First-principles data

V_In (q = 0) (next to 5 In) in BaZnIn6 in #123 (32-atom cell, from the pure elements) was studied in PET-OMat-S (machine-learned potential), where its formation enthalpy equals 0.4 eV.
V_Ga (q = 0) (next to 4 P) in ordered GaP0.625Sb0.375 in #146 (32-atom cell, from the pure elements) was studied in SOGGA (remark: doubtful: it includes the strain energy of another functional's geometry), where its formation enthalpy equals 2.4 eV.
V_Al (q = 0) (7-fold site) in Sr3Zn2Al7 in #12 (36-atom cell, from the pure elements) was studied in r2SCAN+rVV10 (remark: doubtful: it includes the strain energy of another functional's geometry), where its formation enthalpy equals 1.4 eV.
Within HSE06, V_Ru (q = 0) in ScRu2P2 in #139 (25-atom cell, from the pure elements) (remark: doubtful: it includes the strain energy of another functional's geometry) is found to have a formation enthalpy of 2.2 eV.
As_Ge (q = 0) in Y6Ge2As3Se in #2 (36-atom cell, from the pure elements) was studied in LDA (remark: doubtful: it includes the strain energy of another functional's geometry), where its formation enthalpy equals -1.8 eV.
Mg_Sn (q = 0) (site 1 of 2) in CsRbMgSn in #38 (32-atom cell, from the pure elements) was studied in LDA (remark: doubtful: it includes the strain energy of another functional's geometry), where its formation enthalpy equals 1.8 eV.
A neutral Ti-on-Sr antisite in SrTiF5 in C2/c (28-atom cell, from the pure elements) was studied in SevenNet-l3i5 (machine-learned potential), where its formation enthalpy equals 4.0 eV.
Within AM05, a neutral Zr interstitial in Zr4CO in Pnc2 (24-atom cell, from the pure elements) (remark: doubtful: it includes the strain energy of another functional's geometry) is found to have a formation enthalpy of 4.5 eV.